Simulation summary

1. IrRhSi2 (P2_1/m, No. 11), (010) biaxial strain, ε = +1%: AM05 (remark: doubtful: the average over energy may be far from the value at the Fermi level itself, and can even change the other way) average DOS within approximately ±0.2 eV of the Fermi level 0.323 states/eV per atom
2. CmS2 (Fm-3m, No. 225): PBEsol+U+SOC average DOS within approximately ±0.2 eV of the Fermi level 0.711 states/eV per atom, maximum atom-resolved spin moment 6.499 Bohr magnetons, maximum absolute site-resolved orbital moment m_orb 0.050 Bohr magnetons
3. Pd2Ga3 (P63/mmc): rMS-RPBEl average DOS within approximately ±0.2 eV of the Fermi level 0.375 states/eV per atom
4. SrRuO3 (I4/mcm), at 4.5 GPa: BEEF-vdW average DOS within approximately ±0.2 eV of the Fermi level 0.372 states/eV per atom, degree of spin polarisation around EF -53.20 %, maximum atom-resolved spin moment 1.384 Bohr magnetons; vs measured: SrRuO3 (perovskite, Pnma) at ambient pressure: ordered moment = 1.4 μB (for Ru, neutron diffraction)
5. V5Si (Cmmm): LDA average DOS within approximately ±0.2 eV of the Fermi level 0.999 states/eV per atom
6. MgLa4Ag2Zn (R-3m), on the lattice of MgSc4Ag2Zn: r²SCAN+D3(BJ) average DOS within approximately ±0.2 eV of the Fermi level 0.767 states/eV per atom
7. LiScTaCoCu2Al3 (Pm), -0.8% biaxial strain in the (001) plane: r2SCAN average DOS within approximately ±0.2 eV of the Fermi level 0.644 states/eV per atom, energy difference ΔE with respect to the unstrained lattice 0.920 meV per atom, mean in-plane stress (negative in compression) -1.260 GPa
8. MgPbBi2 (P4/mmm): LDA average DOS within approximately ±0.2 eV of the Fermi level 0.483 states/eV per atom, ⟨vF⟩ 9.243 10⁵ m/s
9. Ba2IrCuAl4 (Amm2), -1.2% biaxial strain in the (100) plane: r2SCAN average DOS within approximately ±0.2 eV of the Fermi level 0.487 states/eV per atom, energy difference ΔE with respect to the unstrained lattice 2.545 meV per atom, mean in-plane stress (negative in compression) -1.339 GPa
10. fluorite-type lead dioxide: TM average DOS within approximately ±0.2 eV of the Fermi level 0.272 states/eV per atom, ⟨vF⟩ 2.086 10⁵ m/s
11. Ru8Ge (I4/mmm, No. 139): PBEsol average DOS within approximately ±0.2 eV of the Fermi level 0.866 states/eV per atom
12. Re2IrNi3Ga2 (P-4m2, No. 115), in the unit cell of Mn2IrNi3Ga2: LDA average DOS within approximately ±0.2 eV of the Fermi level 0.953 states/eV per atom
13. La6CoSn2 (P-62m, No. 189), +1.5% (0001) biaxial strain, out-of-plane dimension fixed: HSE06 average DOS within approximately ±0.2 eV of the Fermi level 1.035 states/eV per atom, energy difference ΔE with respect to the unstrained lattice 4.495 meV per atom, mean in-plane stress (negative in compression) 1.506 GPa
14. LuFeGe2 (Cmcm, No. 63), (001) biaxial strain, ε = -4.5%: HSE06 (remark: doubtful: the k-mesh, or the interpolation on it, may be too coarse) average DOS within approximately ±0.2 eV of the Fermi level 0.539 states/eV per atom
15. Au4TeSe5 (I4/m, No. 87): r²SCAN+D3(BJ) average DOS within approximately ±0.2 eV of the Fermi level 0.406 states/eV per atom
16. rock-salt ScP (Fm-3m): LDA average DOS within approximately ±0.2 eV of the Fermi level 0.133 states/eV per atom
17. CrB-type VB (Cmcm), -2.25% uniaxial strain along [100], other dimensions held: LAK average DOS within approximately ±0.2 eV of the Fermi level 0.278 states/eV per atom, ⟨vF⟩ 4.354 10⁵ m/s
18. Hf3S4Te2 (P3m1, No. 156): LDA average DOS within approximately ±0.2 eV of the Fermi level 0.259 states/eV per atom
19. Sc5GaTe4 (I4/m): PBEsol average DOS within approximately ±0.2 eV of the Fermi level 0.494 states/eV per atom
20. RuPt2AgRh4 (R-3m, No. 166): GAM average DOS within approximately ±0.2 eV of the Fermi level 1.256 states/eV per atom, degree of spin polarisation around EF -17.87 %, maximum atom-resolved spin moment 1.822 Bohr magnetons
21. Ru5RhPt2 (P3m1, No. 156): TM average DOS within approximately ±0.2 eV of the Fermi level 1.019 states/eV per atom
22. TaPd (R-3m, No. 166): PBEsol average DOS within approximately ±0.2 eV of the Fermi level 0.829 states/eV per atom, ⟨vF⟩ 5.016 10⁵ m/s, modulus of rigidity (Hill average) 73.95 GPa, Hill Young's modulus EH 199.1 GPa, relative energy vs. the P4/nmm polymorph 223.7 meV per atom, VRH Poisson's ratio 0.346
23. HfPd (P4/nmm), +3% biaxial strain in the (110) plane, other dimensions held: r2SCAN average DOS within approximately ±0.2 eV of the Fermi level 0.872 states/eV per atom, ⟨vF⟩ 2.352 10⁵ m/s, energy difference ΔE with respect to the unstrained lattice 32.75 meV per atom, mean in-plane stress (negative in compression) 8.689 GPa
24. FeNi2Co2Pt4 (Cm, No. 8): r2SCAN average DOS within approximately ±0.2 eV of the Fermi level 0.676 states/eV per atom, degree of spin polarisation around EF -55.62 %, maximum atom-resolved spin moment 3.245 Bohr magnetons
25. Ta7Ni (I4/mmm, No. 139): rSCAN average DOS within approximately ±0.2 eV of the Fermi level 0.712 states/eV per atom
26. Hf6AlGaN2 (Amm2, No. 38), uniaxial strain ε = +0.8% along [001]: PBEsol average DOS within approximately ±0.2 eV of the Fermi level 0.471 states/eV per atom, energy difference ΔE with respect to the unstrained lattice 0.542 meV per atom, stress along the uniaxial loading direction (positive for tension) 1.387 GPa
27. Pt3Se4Te2 (Cm, No. 8), at p = 3 GPa: HSE06+D3(BJ) average DOS within approximately ±0.2 eV of the Fermi level 0.199 states/eV per atom
28. YCo2Al2 (I4/mmm): PBEsol average DOS within approximately ±0.2 eV of the Fermi level 0.851 states/eV per atom, modulus of rigidity (Hill average) 39.57 GPa, Hill Young's modulus EH 107.5 GPa, elastic stiffness coefficient c11 172.4 GPa, elastic stiffness coefficient c12 88.21 GPa, elastic stiffness coefficient c13 109.5 GPa
29. CsTcI6 (R-3m): PBEsol average DOS within approximately ±0.2 eV of the Fermi level 1.420 states/eV per atom
30. Ca2PdCuP2 (P-6m2, No. 187): HSE06 average DOS within approximately ±0.2 eV of the Fermi level 0.136 states/eV per atom
31. BaCdCu2P2 (P-3m1, No. 164): WC average DOS within approximately ±0.2 eV of the Fermi level 0.169 states/eV per atom
32. MnTeS2 (R-3m, No. 166), (0001) biaxial strain, ε = -1%: r2SCAN average DOS within approximately ±0.2 eV of the Fermi level 0.533 states/eV per atom, ⟨vF⟩ 5.070 10⁵ m/s, degree of spin polarisation around EF 51.69 %, maximum atom-resolved spin moment 3.993 Bohr magnetons